Computed values

## gaseous GeMe2Br, name: bromodimethylgermanium
ωB97X-D3(BJ) results
r(Ge-C) (center to ligand): 1.959 angstrom
R_Ge–Br: 2.324 angstrom
Br–Ge–C interatomic angle: 106 °
carbon–germanium–carbon angle: 112 °

## gaseous GeMe(OH)⁻, doublet, anion of: hydroxo(methyl)germanium
ωB97X-D3(BJ) results
R_Ge–C: 2.032 angstrom
R_Ge–O: 1.900 angstrom
C–Ge–O interatomic angle: 92 °

## gaseous GeMe⁻, triplet, anion of: methylgermanium
ωB97X-D3(BJ) results
R_Ge–C: 2.066 angstrom

## gaseous GeMe(NH2)2⁻, singlet, anion of: diamido(methyl)germanium
ωB97X-D3(BJ) results
R_Ge–C: 2.025 angstrom
r(Ge-N) (center to ligand): 1.957 angstrom
C–Ge–N interatomic angle: 93 °
nitrogen–germanium–nitrogen angle: 103 °